Calculated properties

| Formula | Space group | Theory | B_0 [GPa] |
|---|---|---|---|
| trigonal MgNi2Pd3 | P-3m1, trigonal | EAM (force field) | 128 |
| tetragonal AgNi5 | P4/mmm, tetragonal | PBEsol | 199 |
| tetragonal Co2P2Y | I4/mmm, tetragonal | PBEsol | 166 |
| rhombohedral Al2GaN4Sc | R3m, rhombohedral | PBEsol | 179 |
| CrB-type CaSi | - | PET-OMAD-S (machine-learned potential) | 54 |
| orthorhombic B4WZr | Immm, orthorhombic | PET-OMat-S (machine-learned potential) | 256 |
| rhombohedral Al4CoRu2 | R-3m, rhombohedral | HSE06 | 172 |
| tetragonal Br2I2LaO4Y3 | I4mm, tetragonal | rVV10 | 39 |
| tetragonal CuNbTaW | P4mm, tetragonal | PBEsol | 217 |
| orthorhombic AuGa2InLa | Imm2, orthorhombic | PBEsol | 84 |
| orthorhombic Ir2RuW | Amm2, orthorhombic | PBEsol | 376 |
| tetragonal Br2Cl4Cs2Si | I4/mmm, tetragonal | LDA | 19 |